Calculated properties

DFT (r2SCAN) run on CsRbPuO2Br4 [Cm] (remark: doubtful: it includes the strain energy of another functional's geometry) finished: energy of mixing ΔE_mix (reference states: Cs2PuO2Br4 and Rb2PuO2Br4, both in space group C2/m) = -12.11 meV per atom